Calculations on an O atom (bonded to 3 In and 1 Zn; 3.96 Å from the defect) at an O vacancy (charge +2; the missing O was bonded to 3 In and 1 Ga; nearest metals In at 2.4 Å, In at 2.4 Å, In at 2.5 Å, Ga at 2.6 Å and Ga at 2.6 Å) in amorphous indium gallium zinc oxide with an atomic ratio of In:Ga:Zn = 2:3:1 with HSE06 on r2SCAN geometries (remark: such values missed their lab check; a learned potential made the glass; includes a lasting rearrangement of the glass) yield a ¹⁷O NMR quadrupolar coupling parameter C_Q of -1.61 MHz. Calculations on an O atom (bonded to 1 In and 2 Ga; 3.21 Å from the defect) at interstitial H (charge -1; as a hydroxyl; nearest metals Ga at 2.4 Å, In at 2.5 Å, In at 2.6 Å, Ga at 2.6 Å and Ga at 2.8 Å) in a-In-Ga-O (cation ratio In:Ga = 1:1) with HSE06 on r2SCAN geometries (remark: such values missed their lab check; a learned potential made the glass; it may ionize in a larger cell; metals trap two of the electrons, and in HSE06 such forms are almost never as stable as charge +1; includes a lasting rearrangement of the glass) yield a ¹⁷O NMR quadrupolar coupling parameter C_Q of 5.50 MHz. With DFT-r2SCAN, we obtain for a Ga atom (bonded to 4 O and 1 H; to 5 O without the defect; 1.70 Å from the defect) at an O vacancy holding two H (charge 0; as two H on metals; the missing O was bonded to 1 In, 2 Ga and 1 Zn; nearest metals Ga at 1.7 Å, Zn at 1.8 Å, In at 2.2 Å, Ga at 3.1 Å and In at 3.7 Å) in amorphous In-Ga-Zn oxide (In:Ga:Zn = 2:1:1) (remark: not checked against measurements; a learned potential made the glass; with the core hole its sign may differ) an initial-state Ga 1s core-level shift (CLS) from the mean Ga binding energy in the defect-free film of 0.42 eV and an initial-state Ga 1s core-level binding energy shift relative to the same atom in the defect-free structure of -0.01 eV. Calculations on thermal ALD of Ir on Ir(111) from IrH(PF3)4, then O3 (doses: 10 Pa for 2 s then 100 Pa for 10 s, with 5 s purges) with a mean-field microkinetic model on r2SCAN+rVV10//rev-vdW-DF2 (worse than guessing on published processes) (remark: this model missed its lab check; saturation is unsure, as dense layers rebuild the surface; self-limited growth; growth that counts as self-limited may still rise with the dose) yield a net GPC (Ir, 400 °C) of 0.68 atoms/nm². With r2SCAN with HSE06 band edges, we obtain for interstitial Pd in Al$_{7}$BN$_{8}$ [Cm] (an ordered alloy) (remark: a lower state may be missing; a further charge may be stable) a lowest stable net charge of 0.00 e. Calculations on a surface Ti atom (bonded to 5 O, and to O of the adsorbate; 1.6 Å below the adsorbate-free surface's top heavy atom; one of 3 alike) beside intact adsorbed Hf(OMe)4 on hydroxylated anatase TiO$_{2}$ (001) facet with 4.7 singly coordinated OH groups per nm² (coverage 0.78 per nm²) with r2SCAN ΔSCF on r2SCAN+rVV10 geometries (remark: its lab check passed, but had no case like this; the real surface's full reconstruction is left out; less sure for a transition metal in a compound) yield a Ti 2p3/2 CLS relative to the substrate component of -0.10 eV, an initial-state part of BE(Ti 2p3/2) − BE(substrate Ti 2p3/2) of -0.15 eV and a final-state component of the Ti 2p3/2 CLS (referenced to the substrate line) of 0.05 eV. With DFT-PBEsol, we obtain for the band of the O-H stretch of OH bonded to Hf and Si (one mode per cell) at the reacting site before the step Hf-O-H* + Zr(NMe2)4 → Hf-O-Zr(NMe2)3* + HNMe2 (earlier: HfCl4 binds at O-H and loses Cl as HCl, then H2O replaces the grafted group's Cl with OH, releasing HCl (three times)) on (101)-oriented alpha-cristobalite SiO$_{2}$ with 4.9 Q3 Si-OH surface sites per nm² (1.6 nm² cell) (remark: not checked against measurements) an IR intensity per cell with the field normal to the surface of 23 km/mol. Calculations on an O atom (bonded to 3 In and 1 Zn; 2.73 Å from the defect) at an O vacancy holding one H (charge -1; as H on metal; the missing O was bonded to 3 In and 1 Zn; nearest metals In at 2.2 Å, In at 2.2 Å, Zn at 2.3 Å, In at 2.3 Å and In at 3.1 Å) in amorphous In-Zn oxide (In:Zn = 1:2) with HSE06 on r2SCAN geometries (remark: such values missed their lab check; a learned potential made the glass; it may ionize in a larger cell; metals trap two of the electrons, and in HSE06 such forms are almost never as stable as charge +1) yield a ¹⁷O NMR quadrupolar coupling parameter C_Q of -1.83 MHz.